Calculations on AlNi₆Hf (No. 123) (with the lattice vectors of HfNi₆Sn) with r2SCAN yield an electronic DOS in a window of about ±0.2 eV centered on the Fermi energy of 0.783 states/eV per atom. Calculations on Cs2KRbSe2 (P-4m2) with MACE-MPA-0 (machine-learned potential) yield a bulk modulus of 20 GPa. With N12, we obtain for CaKBN₂ (No. 119) (remark: doubtful: the cell is unstable against strain in DFT) a stiffness matrix element C11 of 52.90 GPa, a stiffness matrix element C12 of 66.16 GPa, a stiffness matrix element C13 of 34.74 GPa, a stiffness matrix element C33 of 57.41 GPa and a stiffness matrix element C44 of 0.11 GPa. Calculations on Ti₃Ta₂N₅ (No. 187) with PBEsol+DMFT yield a largest lasting magnetic moment of any d shell in the paramagnetic regime of 0.239 μ_B, a largest instantaneous d-shell magnetic moment of 1.446 μ_B and a m*/m_band of 1.259. With PET-MAD-S 1.6 (machine-learned potential), we obtain for Pd2Al (Cmc21) a volume per atom of 15.0 A^3/atom. With r2SCAN+rVV10, we obtain for Cr₄TaTi (No. 216) a formation energy per atom of 0.04 eV per atom. With LDA, we obtain for Ca₃BaS₄ (No. 123) (remark: without LO-TO splitting) a highest optical phonon frequency at Γ of 297 1/cm. Calculations on Bi₂Ca₅O₂ (No. 123) with PBEsol (remark: doubtful) yield a ⟨ε∞⟩ of 9.688 and a static refractive index n(0) averaged over directions of 3.113.